Calculated properties

At the r²SCAN level, the (010) surface of Ti4Mo (P21/m) (4.4 Å film) shows a work function Φ of 3.9 eV.
At the r²SCAN level, Ni substituting for Cr in HfCrN (P4/nmm) (1 in 8) (remark: doubtful: the cells may be in different spin or electronic states, so their differences needn't come from the stated change) shows a ΔE_sub of -1.4 eV.
According to HSE, a neutral Sn monovacancy (13-fold site) in Nb2Ru3Sn2 (R3m) (28-atom simulation cell, with respect to the elemental phases) (remark: doubtful: it includes the strain energy of another functional's geometry) has a formation energy E_f of 5.4 eV.
At the r2SCAN+D3(BJ)-ATM level, a neutral Y monovacancy (next to 4 Bi and 2 Sb) in Bi3SbY4 (P2/c) (32-atom simulation cell, with respect to the elemental phases) shows a formation energy E_f of 4.8 eV.
According to HSE, Ca2GeN4Si3Sr2 (Pm) (remark: doubtful: it includes the strain energy of another functional's geometry) has an E_form of -0.7 eV/atom.
At the PET-OMat-S (machine-learned potential) level, the (001) facet of C3MnSc3 (Cmcm) (9.3 Å thick film) shows a surface energy γ of 1.3 J/m2.
According to r²SCAN, the (010) surface of Y6P5As (C2/m) (11.9 Å film) has a surface energy γ of 1.6 J/m2.
According to r²SCAN, a neutral Ti monovacancy (14-fold site) in CoPdTi4 (P4/mmm) (periodic cell with 24 atoms) has an average outward relaxation of the first-neighbor shell around the defect of -0.020 Å and a maximum change in position of a host atom of 0.095 Å.
According to HISS, Cl substituting for F in sodium hexafluorostannate (Na2SnF6) (P-31m) (1-in-36 replacement) (remark: doubtful: the cell isn't fully relaxed) has a calculated largest gap near EF of 7.099 eV and a calculated occupied-unoccupied gap of 7.099 eV.
At the rev-vdW-DF2 level, the (110) surface of TaTcIrAl (F-43m) (6.5 Å film) shows a D(E) averaged from about 0.2 eV below to about 0.2 eV above EF of 0.775 states/eV per atom.
According to HSE, the (110) surface of TaCoCuAl (P4mm) (6.0 Å film) has a calculated band gap of 0.0 eV.
According to r²SCAN, Co substituting for Ir (next to 6 Ga and 7 Ir) in GaIr2 (P2/m) (1-in-16 replacement) has a ΔE_sub of 0.5 eV.
At the r²SCAN level, Cu substituting for Pd in L11 AgPd (1-in-16 replacement) shows a lattice parameter a of 2.828 Å, a cell parameter along the c axis of 13.74 Å, a ⟨d⟩ from the doped site to its 12 NNs of 2.796 Å and a ΔV_atom/V_atom of -0.507 %.
At the HSE level, La substituting for Pu in C15 Ir2Pu (1-in-8 replacement) (remark: doubtful: the cells may be in different spin or electronic states, so their differences needn't come from the stated change) shows a D(E) averaged from about 0.4 eV below to about 0.4 eV above EF of 0.566 states/eV per atom, a spin polarisation near the Fermi level of 28.29 %, a M_tot per cell of 34.69 μ_B and a max. atomic spin moment ms of 4.840 μ_B.
At the DD-RSH-CAM level, a neutral Al vacancy (site 1 of 2) in InAl4N5 (Imm2) (50-atom cell) shows a calculated occupied-unoccupied gap of 1.852 eV, a M_tot per cell of 3 μ_B and a max. atomic spin moment ms of 0.598 μ_B.
According to GGA-PBEsol, Te substituting for I in SbSI (C2/m) (1 in 12) (remark: doubtful: the moment doesn't fit the electron count, so bands are partly filled on this k-mesh) has a M_tot per cell of 0.548 μ_B and a max. atomic spin moment ms of 0.188 μ_B.
According to r²SCAN, the (110) surface of Ta3As (I-4) (14.5 Å film) has a calculated band gap of 0.0 eV.
According to HSEsol, the (010) facet of Pb3S4Sn (P21/m) (6.2 Å thick film) has a calculated band gap of 1.2 eV.
According to GGA-PBEsol, a (110) film of PdNi2Zn3 (about 8 Å thick, with Cu for the outermost Ni) has a calculated band gap of 0.0 eV.
At the HSE level, the (100) facet of F2Fe2OSe2Sr2 (I4/mmm) (4.0 Å thick film) (remark: doubtful: it includes the strain energy of another functional's geometry) shows a surface energy γ of 0.6 J/m2.
According to HSE, P2ScZr (R-3m) has a D(E) averaged from about 0.4 eV below to about 0.4 eV above EF of 0.289 states/eV per atom.
At the MS-PBEl level, the (010) facet of tribarium tungstate (Ba3WO6) (C2/m) (12.1 Å thick film) shows an electron affinity of 1.5 eV.
At the r2SCAN+SOC level, Au substituting for Rh in GaHfRh2 (P4/mmm) (1-in-16 replacement) (remark: doubtful: it includes the strain energy of another functional's geometry) shows a ΔE_sub of 1.9 eV.
At the DSH level, neutral antisite Cs on the K sublattice in Cl4Cs3K (Cmmm) (periodic cell with 32 atoms) shows a calculated largest gap near EF of 8.618 eV and a calculated occupied-unoccupied gap of 8.618 eV.
At the N12 level, AgCu2Zn3 (P4/mmm) shows a D(E) averaged from about 0.2 eV below to about 0.2 eV above EF of 0.247 states/eV per atom.
According to r²SCAN, the (110) facet of Br6K2Ru (C2/m) (11.7 Å thick film) has a max. atomic spin moment ms of 1.518 μ_B.
At the r2SCAN+D3(BJ) level, AgCuS6 (C2/m) shows a lattice parameter a of 14.12 Å, a b lattice parameter of 3.580 Å, a cell parameter along the c axis of 6.662 Å, a volumetric mass density of 3.614 g/cc, a mean nearest-neighbour (NN) spacing of 2.120 Å and a conventional unit cell angle β of 96.96 deg.
At the PBEsol+DMFT level, Ru substituting for Si in Cu2HgS4Si (Pmn21) (1-in-4 replacement) shows a largest local d moment surviving at long times in the paramagnet of 0.054 μ_B and a largest instantaneous d-shell moment m_inst of 1.433 μ_B.
At the r2SCAN+D3(BJ) level, In2Ga4Te5Se (Cm) shows a hole effective mass mh* harmonically averaged over directions of 0.359 m_0.
At the r2SCAN+SOC level, a neutral B vacancy in LaRh2PtB (P4/mmm) (30-atom cell) shows a D(E) averaged from about 0.4 eV below to about 0.4 eV above EF of 0.515 states/eV per atom.
According to MACE-MPA-0 (machine-learned potential), In substituting for Zn (site 2 of 3) in SnY6Zn5 (C2/m) (1-in-10 replacement) has a ΔE_sub of -0.3 eV.
At the GGA-PBEsol level, Fe4Ir5V4 (I4/m) shows a K0 of 297 GPa.